Computed values

triclinic Ca2LaMoO6 (calcium lanthanum molybdenum oxide) (P-1) by r²SCAN+U → formation energy from the elements -2.98 eV atom⁻¹
monoclinic intermetallic VPd6Cu2 (C2/m) by r²SCAN → theoretical energy gap 0.00 eV
triclinic MnF6 (manganese fluoride) (P-1) by r²SCAN+U+rVV10 → valence band effective density of states N_v at 300 K 1.8e+20 cm⁻³, spacing between the uppermost valence band and the next one of like spin 0.14 eV, separation of the valence-band edges of the two spin channels 0.49 eV
orthorhombic intermetallic CsKPtBi2 (Pmma) by HSE → theoretical energy gap 0.45 eV
monoclinic intermetallic Sr3Al2Bi4 (C2/c) by r²SCAN+rVV10 → dE_g/dP -26.0 meV/GPa, theoretical bandgap volume deformation potential α_V 0.90 eV, bulk modulus 34.5 GPa
tetragonal BaIr2Si2 (barium iridium silicide) (I4/mmm) by r²SCAN → interband contribution to ε_2 at 0.5 eV 15, interband contribution to ε_2 at 0.75 eV 16, interband contribution to ε_2 at 1 eV 15, interband contribution to ε_2 at 1.25 eV 17, interband contribution to ε_2 at 1.5 eV 20, interband contribution to ε_2 at 2 eV 12
RhZn3Ga (P213) by r²SCAN → interband contribution to ε_2 at 0.5 eV 35, interband contribution to ε_2 at 0.75 eV 34, interband contribution to ε_2 at 1 eV 33, interband contribution to ε_2 at 1.25 eV 30, interband contribution to ε_2 at 1.5 eV 32, interband contribution to ε_2 at 2 eV 24
triclinic Li6Ni2O7 (lithium nickel oxide) (P-1) by r²SCAN+U → formation energy from the elements -1.63 eV atom⁻¹
monoclinic La2NiRhO6 (lanthanum nickel rhodium oxide) (C2/m) by r²SCAN+U → μ_0M 0.29 T, spin polarization at the Fermi level -95 %
ScAu2Sn (Cmcm) by r²SCAN → DOS at the Fermi level 0.27 per eV per atom
EuLu2Po4 (P2/m), 151Eu Mössbauer spectrum by r²SCAN+rVV10 → isomer shift at Eu nuclei (EuF3 standard) -12.1 mm/s, quadrupole coupling eQV_zz at the Eu site -5.27 mm/s, europium electric field gradient (V_zz) -4.20 ×10²¹ V/m², electric field gradient asymmetry η at the europium nucleus 0.35
monoclinic PdSnS4 (palladium tin sulfide) (C2/m) by HSE → theoretical energy gap 1.13 eV